{"compound": "Al4GeSiO10", "space_group": "Amm2, No. 38", "method": "HSE06", "calculated smallest direct gap [eV]": 6.422}